Simulation summary

Formula  Case  Theory  Remark  Shortest Ir–O separation, defect charge 0 [Å]  Displacement of Ir from the lattice site in charge state 0 [Å]  Shortest Ir–O separation, defect charge -1 [Å]  Displacement of Ir from the lattice site in charge state -1 [Å]  Shortest Ir–O separation, defect charge -2 [Å]  Displacement of Ir from the lattice site in charge state -2 [Å]
hafnon (HfSiO4)  substitutional Ir impurity at the Hf site (IrHf)  DD-RSH-CAM  this charge state isn't settled  1.95  0.48  1.99  0.48  2.10  0.44